Task: estimate the r²SCAN result for the (100) face of orthorhombic MgNiO3 (Pnma, #62) (thickness t = 5.1 Å).
Answer: ⟨dNN⟩ 1.837 Å, separation of the film's two opposite outermost atomic planes 4.357 Å and smallest interatomic separation 1.749 Å

Task: estimate the HISS result for a neutral Sb vacancy (site 1 of 2) in Sr2Sb2O7 (Imma) (44-atom cell).
Answer: theoretical E_gap (HOMO-LUMO) 0.631 eV, cell spin magnetic moment 5 μ_B and maximum atom-resolved spin moment 0.880 μ_B

Task: estimate the r²SCAN+D3(BJ)-ATM result for the (001) face of orthorhombic CaCdPd (Pnma, #62) (thickness t = 8.4 Å).
Answer: work function φ 2.9 eV

Q: What does HSE06+D3(BJ) give for a neutral sulfur self-interstitial in monoclinic SSb2Te2 (Cm, #8) (30-atom supercell, referenced to the pure elements) (remark: doubtful: it includes the strain energy of another functional's geometry)?
A: The formation enthalpy is 0.6 eV.